Computed values

* tetragonal strontium tin niobium oxide (Sr2SnNbO6) (No. 123): DFT-PBEsol average volume per atom 13.4 Å3/atom
* cubic potassium gold scandium chloride (K2AuScCl6) (No. 225): DFT-PBEsol average electron effective mass 0.50 mₑ
* orthorhombic Au4CoIn2Sn intermetallic (No. 25): DFT-PBEsol electronic DOS in a window of about ±0.2 eV centered on the Fermi energy 0.792 states/eV per atom, spin polarization near E_F -57.96 %, largest atomic spin magnetic moment 1.797 μ_B
* SnPbSe2 (R-3m): PET-MAD-S 1.6 (machine-learned potential) average volume per atom 28.6 Å3/atom
* rhombohedral Hg3Se2Te3Zn2 (No. 160), +1.2% uniaxial strain parallel to [11-20]: PET-OMAD-S (machine-learned potential) average volume per atom 29.7 Å3/atom
* cubic cesium tin bromide (Cs2SnBr6) (No. 225): DFT-PBE average volume per atom 39.6 Å3/atom
* Ba3ZrTi2O9 (Amm2), +2% biaxial strain in the (100) plane: DFT-PBE average electron effective mass 0.90 mₑ
* HfS2Se2V, two-dimensional (2D) nanosheet: DFT-PBE electronic DOS in a window of about ±0.2 eV centered on the Fermi energy 0.452 states/eV per atom, spin polarization near E_F 80.73 %, largest atomic spin magnetic moment 1.265 μ_B
* cubic scandium iron telluride (ScFeTe3) (No. 221): PET-OMat-S (machine-learned potential) average volume per atom 26.8 Å3/atom
* monoclinic lithium silver nickel oxide (LiAgNi2O4) (No. 10): SCAN computed E_g 0.00 eV
* cubic lithium nickel fluoride (Li4NiF7) (No. 216): DFT-PBE (remark: doubtful) ρ 2.553 g cm⁻³, mean nearest-neighbour distance 1.843 Å, lattice parameter a 8.296 Å, average distance from the Ni site to its 6 nearest neighbors 1.924 Å
* trigonal CdHgSTe (No. 156): PW91 average volume per atom 31.4 Å3/atom